| Formula | System | Method | Remark | PKA displacement magnitude Δr(t = 28.32 fs) [Å] | PKA displacement magnitude Δr(t = 42.61 fs) [Å] | PKA displacement magnitude Δr(t = 64.23 fs) [Å] | PKA displacement magnitude Δr(t = 93.38 fs) [Å] | PKA displacement magnitude Δr(t = 141.9 fs) [Å] | PKA displacement magnitude Δr(t = 207.67 fs) [Å] |
|---|---|---|---|---|---|---|---|---|---|
| ZnGaInO₄ | primary O recoil, layered Ga/Zn-ordered phase, axes b < a < c, first shell 2 Ga and 2 Zn, N = 182, 0 K, initial velocity along [0.08 1 0.03], 40° from the nearest neighbour bond, O atom 3.2 Å along the track at 0.6 Å impact parameter, one trajectory, recoil energy 17.2 eV | r2SCAN molecular dynamics | may be off, as a trajectory didn't conserve energy well | 2.41 | 2.29 | 2.75 | 2.49 | 2.79 | 3.41 |